Computed values

pair of bare Cu(111) and, as its reference, amorphous SiO2 with 4.1 OH/nm², initial uptake of RuO4 after the inhibitor pyrrole (100 Pa; a layer with a one-molecule gap in each cell wherever it stays), p_precursor = 10 Pa by transition-state theory on r²SCAN+rVV10 (no better than guessing on published processes) (remark: this method missed its lab check on sticking probabilities; first steps on ideal surfaces, not a film's selectivity; one patch of a glass that a learned potential made; the limits are for a further step that takes 1 s or no time; the slab has a lower form; this approach missed its lab check on selectivity; uptake on Cu(111) is rough; uptake on SiO2 is rough) -> lower bound on the base-10 logarithm of the uptake rate on Cu(111) relative to SiO2 at 150 °C 11.3, lower bound on the base-10 logarithm of the uptake rate on Cu(111) relative to SiO2 at 250 °C 10.0, lower bound on the base-10 logarithm of the uptake rate on Cu(111) relative to SiO2 at 350 °C 9.1, upper bound on log10 of the uptake-rate ratio, Cu(111) to SiO2, at 150 °C 23.4, upper bound on log10 of the uptake-rate ratio, Cu(111) to SiO2, at 250 °C 22.0, upper bound on log10 of the uptake-rate ratio, Cu(111) to SiO2, at 350 °C 21.1